- MgCu2SiS4 (space group Pmn21), +1% biaxial strain in the (001) plane: PBEsol calculated smallest valence-to-conduction band gap at the same k-point 1.674 eV [experiment: unstrained MgCu2SiS4 (orthorhombic, Pmn21): band gap 3.2 eV]
- ilmenite-type calcium metastannate, -1% uniaxial strain along [11-20]: rigid-ion Morse (force field) strain energy per atom 0.738 meV per atom, uniaxial stress (tension positive) -1.776 GPa
- NbCrN (space group P4/nmm), +3% shear strain between [100] and [001]: SOGGA electronic density of states near the Fermi level (within about 0.2 eV) 0.373 states/eV per atom, strain energy per atom 4.037 meV per atom, shear stress 3.951 GPa
- WMoSi4 (space group P4/nmm, tetragonal): PBEsol compression modulus 226 GPa